DFT-HSE06 run on vacancy-compensated HfO2:Y (space group Pca21, 6.25 at.% Y on a cation basis, 1.56% of O sites empty, dopants filling neighboring cation planes ⊥ c in turn), stress-free, Hf30Y2O63 cell, single domain, axis 1 the long one and 3 along the polarization as counted from fluorite (remark: not checked against measurements) finished: C44 = 92 GPa, C55 = 82 GPa, C66 = 123 GPa
DFT-r2SCAN run on polar orthorhombic Hf0.5Zr0.5O2 containing Si on 3.12% of cation sites and uncompensated V_O on 3.12% of O sites, stress-free, one quasi-random Zr16Hf15SiO62 cell, single domain, axis 1 the long one and 3 along the polarization as counted from fluorite (remark: not checked against measurements) finished: C44 = 83 GPa, C55 = 84 GPa, C66 = 112 GPa
r2SCAN+rVV10 run on strontium-doped HfO2 in the polar Pca2_1 phase, Sr on 3.12% of cation sites with compensating V_O on 1.56% of O sites, (111) film at -1% biaxial strain, one quasi-random Hf31SrO63 cell, single domain, axis 1 the long one and 3 along the polarization as counted from fluorite (remark: not checked against measurements) finished: C44 = 97 GPa, C55 = 96 GPa, C66 = 132 GPa
DFT-HSE06 run on HfO2 in the polar orthorhombic Pca2_1 structure with Al replacing 6.25% and Ce replacing 3.12% of the cations, charge-balanced by vacancies on 1.56% of the O sites, stress-free, one quasi-random Hf29Al2CeO63 cell, single domain, axis 1 the long one and 3 along the polarization as counted from fluorite (remark: not checked against measurements) finished: C44 = 88 GPa, C55 = 63 GPa, C66 = 111 GPa
DFT (LDA) run on barium-doped HfO2 in the polar Pca2_1 phase, Ba on 3.12% of cation sites with compensating V_O on 1.56% of O sites, (111) film at 0% biaxial strain, one quasi-random Hf31BaO63 cell, single domain, axis 1 the long one and 3 along the polarization as counted from fluorite (remark: not checked against measurements) finished: C44 = 93 GPa, C55 = 94 GPa, C66 = 129 GPa
DFT-r2SCAN run on HfO2 in the polar orthorhombic Pca2_1 structure with Al replacing 12.5% and Si replacing 6.25% of the cations, charge-balanced by vacancies on 3.12% of the O sites, stress-free, one quasi-random Hf26Al4Si2O62 cell, single domain, axis 1 the long one and 3 along the polarization as counted from fluorite (remark: not checked against measurements) finished: C44 = 72 GPa, C55 = 40 GPa, C66 = 82 GPa
DFT-PBEsol run on polar orthorhombic ZrO2 (space group Pca2_1) with 3.12% of the cations replaced by La and 3.12% by Nb, stress-free, one quasi-random Zr30LaNbO64 cell, single domain, axis 1 the long one and 3 along the polarization as counted from fluorite (remark: not checked against measurements) finished: C44 = 79 GPa, C55 = 80 GPa, C66 = 115 GPa
r2SCAN+rVV10 run on Ti-substituted Pca2₁ HfO2, 12.5% of cation sites, (001) film at -2% biaxial strain, one quasi-random Hf28Ti4O64 cell, single domain, axis 1 the long one and 3 along the polarization as counted from fluorite (remark: not checked against measurements) finished: C44 = 98 GPa, C55 = 106 GPa, C66 = 157 GPa
DFT-r2SCAN run on aluminum-doped ZrO2 in the polar Pca2_1 phase, Al on 18.8% of cation sites with compensating V_O on 4.69% of O sites, stress-free, one quasi-random Zr26Al6O61 cell, single domain, axis 1 the long one and 3 along the polarization as counted from fluorite (remark: not checked against measurements; the polar phase is strongly distorted) finished: C44 = 55 GPa, C55 = 52 GPa, C66 = 79 GPa
DFT (LDA) run on polar orthorhombic ZrO2 (space group Pca2₁), (011) film at -1% biaxial strain, single domain, axis 1 the long one and 3 along the polarization as counted from fluorite (remark: not checked against measurements) finished: C44 = 87 GPa, C55 = 99 GPa, C66 = 137 GPa
DFT-r2SCAN run on Ge-substituted Pca2₁ Hf0.5Zr0.5O2, 6.25% of cation sites, (111) film at -1% biaxial strain, one quasi-random Hf15Zr15Ge2O64 cell, single domain, axis 1 the long one and 3 along the polarization as counted from fluorite (remark: not checked against measurements) finished: C44 = 84 GPa, C55 = 63 GPa, C66 = 109 GPa
DFT-PBEsol run on Sc,F-codoped polar orthorhombic ZrO2 (Pca2₁) with Sc on 6.25% of cation sites and F on 3.12% of anion sites, stress-free, one quasi-random Zr30Sc2O62F2 cell, single domain, axis 1 the long one and 3 along the polarization as counted from fluorite (remark: not checked against measurements) finished: C44 = 80 GPa, C55 = 82 GPa, C66 = 116 GPa
DFT-PBEsol run on Hf0.5Zr0.5O2 in the polar orthorhombic Pca2_1 structure with Y replacing 6.25% and Sc replacing 6.25% of the cations, charge-balanced by vacancies on 3.12% of the O sites, stress-free, one quasi-random Hf14Zr14Y2Sc2O62 cell, single domain, axis 1 the long one and 3 along the polarization as counted from fluorite (remark: not checked against measurements; the polar phase is strongly distorted) finished: C44 = 55 GPa, C55 = 41 GPa, C66 = 75 GPa
DFT (LDA) run on Ti-substituted Pca2₁ ZrO2, 12.5% of cation sites, (111) film at -2% biaxial strain, one quasi-random Zr28Ti4O64 cell, single domain, axis 1 the long one and 3 along the polarization as counted from fluorite (remark: not checked against measurements) finished: C44 = 85 GPa, C55 = 98 GPa, C66 = 136 GPa
DFT (LDA) run on polar orthorhombic HfO2 (space group Pca2_1) with 6.25% of the cations replaced by Mg and 12.5% by Ta, stress-free, one quasi-random Hf26Ta4Mg2O64 cell, single domain, axis 1 the long one and 3 along the polarization as counted from fluorite (remark: not checked against measurements) finished: C44 = 90 GPa, C55 = 93 GPa, C66 = 134 GPa
DFT-r2SCAN run on yttrium-doped Hf0.5Zr0.5O2 in the polar Pca2_1 phase, Y on 12.5% of cation sites with compensating V_O on 3.12% of O sites, (001) film at -2% biaxial strain, one quasi-random Hf14Zr14Y4O62 cell, single domain, axis 1 the long one and 3 along the polarization as counted from fluorite (remark: not checked against measurements) finished: C44 = 75 GPa, C55 = 70 GPa, C66 = 108 GPa
r2SCAN+rVV10 run on polar orthorhombic (Pca21) Hf0.5Zr0.5O2 with Sc on 6.25% of the cation sites and compensating vacancies on 1.56% of the O sites, (111) film at -2% biaxial strain, one quasi-random Hf15Zr15Sc2O63 cell, single domain, axis 1 the long one and 3 along the polarization as counted from fluorite (remark: not checked against measurements) finished: C44 = 89 GPa, C55 = 95 GPa, C66 = 130 GPa
DFT-PBEsol run on Gd,F-codoped polar orthorhombic Hf0.5Zr0.5O2 (Pca2₁) with Gd on 3.12% of cation sites and F on 1.56% of anion sites, stress-free, one quasi-random Zr16Hf15GdO63F cell, single domain, axis 1 the long one and 3 along the polarization as counted from fluorite (remark: not checked against measurements) finished: C44 = 84 GPa, C55 = 85 GPa, C66 = 122 GPa
DFT (LDA) run on gadolinium-doped ZrO2 in the polar Pca2_1 phase, Gd on 6.25% of cation sites with compensating V_O on 1.56% of O sites, (111) film at +2% biaxial strain, one quasi-random Zr30Gd2O63 cell, single domain, axis 1 the long one and 3 along the polarization as counted from fluorite (remark: not checked against measurements) finished: C44 = 63 GPa, C55 = 53 GPa, C66 = 89 GPa
DFT-PBEsol run on polar orthorhombic (Pca21) Hf0.5Zr0.5O2 with Sr on 3.12% of the cation sites and compensating vacancies on 1.56% of the O sites, (111) film at -1% biaxial strain, one quasi-random Zr16Hf15SrO63 cell, single domain, axis 1 the long one and 3 along the polarization as counted from fluorite (remark: not checked against measurements) finished: C44 = 84 GPa, C55 = 85 GPa, C66 = 118 GPa
DFT (LDA) run on Ge-substituted Pca2₁ ZrO2, 6.25% of cation sites, (001) film at +1% biaxial strain, one quasi-random Zr30Ge2O64 cell, single domain, axis 1 the long one and 3 along the polarization as counted from fluorite (remark: not checked against measurements) finished: C44 = 78 GPa, C55 = 62 GPa, C66 = 98 GPa
r2SCAN+rVV10 run on polar orthorhombic (Pca21) ZrO2 with N on 3.12% of the anion sites and compensating vacancies on 1.56% of the O sites, (111) film at +2% biaxial strain, Zr32O61N2 cell, single domain, axis 1 the long one and 3 along the polarization as counted from fluorite (remark: not checked against measurements) finished: C44 = 75 GPa, C55 = 66 GPa, C66 = 98 GPa
DFT-HSE06 run on HfO2 in the polar orthorhombic Pca2_1 structure with Y replacing 6.25% and Ti replacing 3.12% of the cations, charge-balanced by vacancies on 1.56% of the O sites, stress-free, one quasi-random Hf29Y2TiO63 cell, single domain, axis 1 the long one and 3 along the polarization as counted from fluorite (remark: not checked against measurements) finished: C44 = 88 GPa, C55 = 72 GPa, C66 = 119 GPa
DFT-r2SCAN run on gadolinium-doped HfO2 in the polar Pca2_1 phase, Gd on 6.25% of cation sites with compensating V_O on 1.56% of O sites, (111) film at 0% biaxial strain, one quasi-random Hf30Gd2O63 cell, single domain, axis 1 the long one and 3 along the polarization as counted from fluorite (remark: not checked against measurements) finished: C44 = 90 GPa, C55 = 80 GPa, C66 = 119 GPa
r2SCAN+rVV10 run on polar orthorhombic Hf0.5Zr0.5O2 (space group Pca2₁), (001) film at 0% biaxial strain, one quasi-random Hf16Zr16O64 cell, single domain, axis 1 the long one and 3 along the polarization as counted from fluorite (remark: not checked against measurements) finished: C44 = 93 GPa, C55 = 95 GPa, C66 = 135 GPa
DFT-HSE06 run on polar orthorhombic (Pca21) Hf0.5Zr0.5O2 with uncompensated vacancies on 1.56% of the O sites, stress-free, one quasi-random Hf16Zr16O63 cell, single domain, axis 1 the long one and 3 along the polarization as counted from fluorite (remark: not checked against measurements) finished: C44 = 94 GPa, C55 = 88 GPa, C66 = 130 GPa
DFT-r2SCAN run on strontium-doped HfO2 in the polar Pca2_1 phase, Sr on 6.25% of cation sites with compensating V_O on 3.12% of O sites, (111) film at +2% biaxial strain, one quasi-random Hf30Sr2O62 cell, single domain, axis 1 the long one and 3 along the polarization as counted from fluorite (remark: not checked against measurements; the polar phase is strongly distorted) finished: C44 = 71 GPa, C55 = 45 GPa, C66 = 48 GPa
DFT-PBEsol run on polar orthorhombic HfO2 (space group Pca2₁), (011) film at -2% biaxial strain, single domain, axis 1 the long one and 3 along the polarization as counted from fluorite (remark: not checked against measurements) finished: C44 = 91 GPa, C55 = 102 GPa, C66 = 145 GPa
DFT-r2SCAN run on polar orthorhombic (Pca21) HfO2 with Al on 12.5% of the cation sites and compensating vacancies on 3.12% of the O sites, (111) film at -2% biaxial strain, one quasi-random Hf28Al4O62 cell, single domain, axis 1 the long one and 3 along the polarization as counted from fluorite (remark: not checked against measurements; a more distorted form of the stress-free polar phase is lower) finished: C44 = 77 GPa, C55 = 40 GPa, C66 = 95 GPa
r2SCAN+rVV10 run on polar orthorhombic HfO2 (space group Pca2_1) with 6.25% of the cations replaced by Y and 6.25% by Nb, stress-free, one quasi-random Hf28Y2Nb2O64 cell, single domain, axis 1 the long one and 3 along the polarization as counted from fluorite (remark: not checked against measurements) finished: C44 = 95 GPa, C55 = 94 GPa, C66 = 135 GPa
r2SCAN+rVV10 run on yttrium-doped ZrO2 in the polar Pca2_1 phase, Y on 12.5% of cation sites with compensating V_O on 3.12% of O sites, stress-free, one quasi-random Zr28Y4O62 cell, single domain, axis 1 the long one and 3 along the polarization as counted from fluorite (remark: not checked against measurements; a more distorted form of the stress-free polar phase is lower) finished: C44 = 71 GPa, C55 = 68 GPa, C66 = 99 GPa
r2SCAN+rVV10 run on samarium-doped HfO2 in the polar Pca2_1 phase, Sm on 6.25% of cation sites with compensating V_O on 1.56% of O sites, stress-free, one quasi-random Hf30Sm2O63 cell, single domain, axis 1 the long one and 3 along the polarization as counted from fluorite (remark: not checked against measurements) finished: C44 = 92 GPa, C55 = 86 GPa, C66 = 123 GPa